Compound; Case; Method; Smallest Wiberg bond order among the La–OH2 bonds; Maximum lanthanum–water bond order (Wiberg)
aqueous-phase [La(H₂O)₉]3+; tricapped trigonal prismatic, singlet; ωB97M-V/SMD//B3LYP-D4 with no outer waters; 0.24; 0.26